Calculated properties

| Crystal | Symmetry | Theory | Result |
|---|---|---|---|
| Mg$_{4}$ZnSeTe$_{4}$ | #119 | GGA-PBEsol | formation energy per atom -0.80 eV atom⁻¹ |
| In$_{4}$Al$_{2}$N$_{5}$Sb | #156 | vdW-DF3-opt2 | DOS within ~0.4 eV of E$_{F}$ 0.157 states/eV per atom |